GeSc<sub>2</sub>Te<sub>4</sub> in I-4m2 was studied in DFT (LDA) (remark: without LO-TO splitting), where its ω<sub>max</sub>(Γ) equals 223 1/cm.
Within SevenNet-0 (machine-learned potential), SrPbZr<sub>2</sub>O<sub>6</sub> in Pmm2 (remark: without LO-TO splitting) is found to have an ω<sub>max</sub>(Γ) of 768 1/cm.
rock-salt titanium mononitride in Fm-3m was studied in MACE-MPA-0 (machine-learned potential) (remark: without LO-TO splitting), where its ω<sub>max</sub>(Γ) equals 448 1/cm.
GaAlSb2 in R3m was studied in PET-OMAD-S+D3(BJ) (machine-learned potential) (remark: without LO-TO splitting), where its ω<sub>max</sub>(Γ) equals 328 1/cm.